formula  symmetry  theory  remark  result
monoclinic Sr3Si2As4  C2/c, no. 15  HSE06+SOC  -  S (undoped, 900 K) -470 uV/K
stannite Cu2CdSiTe4  I-42m  r2SCAN+SOC  The undoped crystal's own electrons and holes change the coefficient by 10 μV/K or more up to 10¹⁸ per cm³ at 600 K and up to 10¹⁹ at 900 K, and the second set's often at heavier doping and lower temperature too. Those values hang on the gap, and on giving electrons and holes the same relaxation time. r2SCAN usually makes a gap too narrow. HSE06 gives these bands a gap of 1.10 eV  S (undoped, 300 K) -321 uV/K; S (undoped, 600 K) -191 uV/K; S (undoped, 900 K) -133 uV/K